Computed values

orthorhombic Ta2NbWS8 (tantalum niobium tungsten sulfide) (space group Pmm2, #25), neutral W-on-Ta antisite (W_Ta) (site 1 of 2), 24-atom cell, from the pure elements by HSE06+D3(BJ) (remark: doubtful: it includes the strain energy of another functional's geometry) -> energy of formation 1.00 eV
Sc2CoAl3 (space group P63/mmc), Ni substituting for Co, 25% Ni by DFT-LDA -> density of states within about 0.4 eV of the Fermi energy 0.813 states/eV per atom
Ba3Sb2P (space group P-62m) by MACE-MPA-0 (machine-learned potential) -> arithmetic mean of the Voigt and Reuss shear moduli 16.18 GPa, E_Hill 41.43 GPa, second-order elastic constant C11 51.07 GPa, second-order elastic constant C12 23.76 GPa, second-order elastic constant C13 20.40 GPa, second-order elastic constant C33 51.56 GPa
La2O (space group P4/mmm), (110) surface, 12.8 Å film by DFT (PBEsol) -> surface energy 0.79 J m⁻²